Computed values

compound	space group	case	method	remark	result
H-containing amorphous SiBCN (8 at.% H, simulated as Si₂₈B₂₄N₅₄C₈H₁₀)	-	reaction B-C + H2 → B-H + H-C of one molecule with one B-C bond, one site selected for low TS energy, d(B–C) = 1.72 Å, attacked B with 1 N and 2 C neighbors, leaving C with 4 B, ∠B–C–B = 87°, 109°, 119° from the attacked bond	PBE0-D3(BJ) on r²SCAN+rVV10 geometries	the same calculation in r2SCAN+rVV10 missed its lab check on reaction energies; the glass is a bond-switching model; this glass's gap and easiest reactions may be those of defects	energy change on reaction, starting from the free gas and the gas-free glass (negative when favoured) -1.09 eV
a-Si₂N₂O with mixed termination (1.7 NH₂ + 3.4 OH + 3.4 NH per nm²)	-	reaction N-H* + Ru(EtCp)2 → N-Ru(EtCp)* + EtCpH (Ru(EtCp)2 = bis(ethylcyclopentadienyl)ruthenium), A = 1.18 nm² per cell	optB88-vdW//r²SCAN+rVV10	not checked against measurements; its edge-sharing tetrahedra may be unusually reactive; one patch of a glass that a learned potential made; the slab has a lower form	energy of the adsorbed products relative to the separated reactants 0.30 eV; ΔE, separated reactants → separated products 2.23 eV; net reaction energy with reactants and products at infinite separation and the surface annealed 1.84 eV; energy cost of desorbing the volatile by-product 1.94 eV
amorphous multicomponent oxide with In, Ga and Zn cations in a mole ratio of 2:2:1	-	O atom (bonded to 3 In and 1 Ga at 1.94 to 2.43 Å), defect-free quenched configuration #1	HSE06 on r²SCAN geometries	such values missed their lab check; a learned potential made the glass	¹⁷O quadrupole coupling C_Q (eQV_zz/h) 3.53 MHz
monoclinic hafnium oxide	-	Ni replacing Hf (Ni(Hf)), charge +2, spin 1, about C1 symmetry, nucleus: Hf with 7 O at 2.02 to 2.33 Å, 2.33 Å from the atom with the most spin	DD-PBE0 on HSE06 geometries	hardly checked against measurements for such a metal; a lower, rearranged state exists; the isotropic part lacks core polarization	isotropic hyperfine coupling constant of ¹⁷⁷Hf -13.5 MHz; ¹⁷⁷Hf anisotropic hyperfine parameter b (A∥ = a + 2b) 0.47 MHz
homogeneous gas reaction TiI₄ + H → TiI₃ + HI (abstraction by H)	-	-	PBE0-D3(BJ)//ωB97X-D3(BJ)	the same calculation in ωB97M-V missed its lab check on activation energies	activation enthalpy at 298 K relative to the separated reactants on the doublet surface -4.3 kJ/mol
amorphous multicomponent oxide with In, Ga and Zn cations in a mole ratio of 4:2:3	-	In atom (bonded to 6 O at 2.14 to 2.37 Å), defect-free quenched configuration #1	r²SCAN with semicore states	such values missed their lab check, which had only other elements; a learned potential made the glass	QCC C_Q for In-115 199 MHz
amorphous multicomponent oxide with In, Ga and Zn cations in a mole ratio of 1:4:1	-	O vacancy (charge +1; the missing O was bonded to 3 Ga and 1 Zn; nearest metals Ga at 1.7 Å, Ga at 2.0 Å, Ga at 2.4 Å, Zn at 2.6 Å and Ga at 3.6 Å)	HSE06 on r²SCAN geometries	not checked against measurements; a learned potential made the glass; this form is never the stable one in HSE06	square root of the second central moment of the full EPR spectrum due to In, Ga and H hyperfine interactions 74.8 mT; square root of the second central moment of the full EPR spectrum due to In, Ga and H hyperfine interactions without the nucleus contributing most 20.8 mT; spin-density participation ratio normalised to a cell of about 170 atoms 0.035
an isolated pair of neutral He and Ni atoms	-	lowest electronic state found, head-on collision, by centre-of-mass energy	scalar-relativistic ωB97M-V	not checked against measurements	classical turning point at 1000 eV 0.2213 Å; classical turning point at 3000 eV 0.1218 Å
reaction AlCpI* → AlI* + (Cp)* on Al/Rh-terminated RhAl(110)	-	-	rev-vdW-DF2	this method puts whole depositions too far uphill	reaction energy E_rxn, non-interacting separate adsorbates 0.07 eV
α-cristobalite SiO2(101) with 4.9 Cl per nm²	-	reaction aniline → NHPh* + H* (by N-H scission, opening one of the surface's Si-O bonds), 1.63 nm² cell, gas at 10 Pa	transition-state theory on ωB97M-V//r²SCAN+rVV10	r2SCAN+rVV10 missed its lab check on sticking probabilities; the product can fall back, so it assumes a further step that takes 1 s; with estimated vibrations	common logarithm of the net per-site reaction rate in s⁻¹ at 150 °C, competition from other reactions ignored -22.7; common logarithm of the net per-site reaction rate in s⁻¹ at 250 °C, competition from other reactions ignored -21.1; common logarithm of the net per-site reaction rate in s⁻¹ at 350 °C, competition from other reactions ignored -20.0; common logarithm of the net per-site reaction rate in s⁻¹ at 450 °C, competition from other reactions ignored -19.2
gas-phase reaction CH3CH(CH3)NCHCHO → CH3C(CH3)NCHCHO + H	-	-	a collision-limit estimate on PBE0-D3(BJ) with Lindemann falloff	not checked against measurements	log k upper limit (base 10, k in s⁻¹) at 300 °C and 100 Pa N₂ -10.0
4H-silicon carbide	-	complex formed by B replacing C and an O interstitial (B(C)–Oᵢ), 4H polytype, charge 0, spin 1/2, on the hexagonal site of C, about Cs symmetry, nucleus: C with 4 Si at 1.88 to 1.91 Å, 2.92 Å from the atom with the most spin	DD-PBE0 on HSE06 geometries	this charge is never the stable one	¹³C Fermi contact term a 86.9 MHz; axial component b of the carbon-13 hyperfine tensor (A∥ = a + 2b) 9.84 MHz; Voronoi spin population of the atom 0.110 electrons
one Mn adatom on unsupported monolayer graphene bearing a divacancy in the 555-777 configuration	-	-	HSE06+rVV10 on r²SCAN+rVV10 geometries	the same calculation in r2SCAN+rVV10 missed its lab check	adsorption energy at the most stable site, relative to the isolated atom (positive = bound) 1.60 eV; energy at the most stable site relative to an adatom on the pristine sheet -1.56 eV
the gas-phase dissociation NHiPr⁻ → NiPr + H⁻	-	parent molecule: isopropylaminyl radical	ωB97M-V//ωB97X-D3(BJ)	not checked against measurements	E_diss at 0 K 3.56 eV
*NH₂NH → *NH₂N + *H over Ru(0001)	-	-	RPBE//rev-vdW-DF2	not checked against measurements	reaction energy E_rxn, non-interacting separate adsorbates -0.12 eV
bare MgO(100) slab	-	etch step *Mg + *OH + HBr(g) → *Mg-Br + H2O(g) (HBr turning OH into H2O; once the site has reacted with 1 HBr), simulation cell of 1.41 nm²	transition-state theory on RPBE//r²SCAN+rVV10	not checked against measurements; a barrierless path may exist; the products lie above the transition state	log10 reaction rate (s⁻¹ per free site, from gas, 1 Torr, 250 °C) -3.7; log10 reaction rate (s⁻¹ per free site, from gas, 1 Torr, 600 °C) -0.9; log₁₀[k(25 °C)/s⁻¹] for reaction from the adsorbed complex -2.5; log₁₀[k(250 °C)/s⁻¹] for reaction from the adsorbed complex 4.2; log₁₀[k(600 °C)/s⁻¹] for reaction from the adsorbed complex 7.7
gas-phase reaction CH3C(CH2)OH → CH2C(CH2)OH + H	-	-	ωB97M-V//PBE0-D3(BJ)	not checked against measurements	enthalpy of reaction at 298 K 377.6 kJ/mol
reaction AsH₂(CF₃)(g) + e⁻ → AsH₂⁺(g) + CF₃(g) + 2e⁻	-	-	PBE0-D3(BJ)//ωB97X-D3(BJ)	not checked against measurements	thermodynamic threshold (T = 0 K) 12.09 eV
InAs (indium arsenide)	F4̄3m	perfect 0° (screw) dislocation, b = 1/2⟨110⟩, line direction ⟨110⟩, lowest-energy core found, periodic dislocation dipole, core separation 21 Å	r2SCAN	the same calculation in HSE06 missed its lab check; a filled level lies in the conduction band, which a lone core would probably empty	energy of the highest occupied state above the bulk valence band maximum, for a bulk band gap of 0.08 eV 0.09 eV; lowest unoccupied level relative to the bulk VBM (bulk band gap 0.08 eV) 0.22 eV
amorphous Si₄O₅N₂ network	-	one CO molecule, at the bottleneck of a single glass model, ring made of 7 Si, 1 N and 6 O, centered 2 Å from the nearest atom of the undeformed glass, closest gas–glass pair C–N at 2.20 Å	r²SCAN on r²SCAN+rVV10 geometries	not checked against measurements; a learned potential made the glass; for the intact gas, which may also react with the glass	E_a for permeation (highest transition state on the easiest route through the glass vs. the free gas) 2.72 eV; migration energy E_m (deepest site to the peak of the lowest-barrier path across the glass) 2.61 eV
the gas-phase abstraction SiHCl3 + H → SiCl3 + H2	-	-	CCSD(T)//ωB97X-D3(BJ)	the same calculation in ωB97M-V missed its lab check on activation energies	activation enthalpy at 298 K relative to the separated reactants on the doublet surface 16.2 kJ/mol
adsorbed ruthenium cluster of 2 atoms on single-layer WS₂	-	no chemical reaction with the support	r²SCAN+rVV10	this method missed its lab check; rests on an intact structure that is metastable against reacting with the surface	energy of the heaped or upright form less the flat-lying form 0.87 eV
Al(CH₃)₃ adsorbed on the Mo(321) surface	-	-	RPBE//rev-vdW-DF2	the same calculation in rev-vdW-DF2 missed its lab check; some starts fell apart, so it may be short-lived	energy of adsorption (negative = exothermic) -1.29 eV; formation energy E_f with respect to solid aluminum and gaseous CH₄ and H₂ 0.82 eV
CoSi₂ (cobalt disilicide)	Fm3̄m	freestanding 3.01 nm thick membrane with (110) surface orientation, made, conduction along [001] at 300 K, 16 atomic planes thick	RPBE on rescaled r²SCAN geometries	not checked against measurements	ballistic conductance normalised to width 21.7 G₀/nm; specific ballistic conductance G_b/A 0.553 ×10¹⁵ S/m²; (G_bal/A)/(G_bal/A)_bulk 0.703; (σ/τ)/(σ/τ)_bulk at equal constant τ 0.477
ordered Ge₀.₂₅Si₀.₇₅	P4̄m2	Ni replacing Ge (Ni(Ge)), alloy with an ordered atomic arrangement	DD-RSH-CAM	this method missed its lab check on levels	emission linewidth at room temperature for electron capture by the 0 charge state 0.21 eV
single H substituting for one O in amorphous In–Ga oxide of composition In:Ga = 1:5	-	charge state 0, H bonded to Ga (1.58 Å) and In (2.16 Å), closest O 2.46 Å away from H	r2SCAN	a learned potential made the glass	net atomic charge of H from Bader analysis -0.45 e
Bi impurity at the Σ7 (321)[1̄11] symmetric tilt grain boundary of face-centered cubic Al	-	replacing aluminum 2.1 Å from the grain-boundary plane, one solute atom for every 1.19 nm²	r2SCAN	this method missed its lab check	E_seg relative to a substitutional site in bulk Al (negative if bound) -0.84 eV
nitrogen substituting for oxygen in amorphous indium gallium zinc oxide (In:Ga:Zn = 2:1:1)	-	at an O site with original In–O bond lengths of 2.10, 2.17, 2.19 and 2.38 Å	DD-PBE0	a learned potential made the glass; not checked against measurements, and a related check on crystals missed; a single hole may be bound too weakly; one site in one model	transition level ε(0/-1) measured down from the CBM 1.45 eV; transition level ε(0/-1) measured from the VBM 1.86 eV
diamond-cubic Ge	Fd-3m	vacancy of Ge, net spin 0 μB at charge 0 and 1 μB at charge -1	HSE06	the spin is unsure	offset ΔQ of the potential energy curve minima for charge states 0 and -1 2.39 amu^½ Å; maximum atomic displacement between charge states 0 and -1 0.11 Å
F-terminated Si(100)-(2×1), one F per dimer atom	-	etch step (*Ge)SiF3 + *Ge-F → *Ge + *Ge + SiF4(g) (SiF4 leaving, with a neighbour's F; once the site has reacted with 2 F2; Ge in place of two of the site's Si neighbours), surface area of 1.18 nm² per cell	HSE06-D3(BJ)//r²SCAN+rVV10 with a ωB97M-V cluster correction	r2SCAN+rVV10 missed its lab check on desorption	net reaction energy after product desorption 0.08 eV; energy of the desorbed gaseous product relative to its adsorbed state 0.37 eV
gaseous BH(NMe3)	-	name: hydrido(trimethylamine)boron	r²SCAN-D4//ωB97X-D3(BJ)	not checked against measurements; a ground state's spin is unsure	vertical ionisation energy (VIE) 5.84 eV; adiabatic ionisation potential (AIP) 5.39 eV
Cu	Fm-3m	solute Mn on the (111) surface, unreconstructed, with the B step (close-packed, with a triangular microfacet), on the vicinal (332) surface with terraces 11.7 Å wide, one Mn per 7.6 Å of step, with Mn in place of a top-layer Cu atom in the terrace's middle	PBEsol	-	height h above the ideal (unrelaxed) terrace 0.11 Å; closest Mn-Cu contact 2.53 Å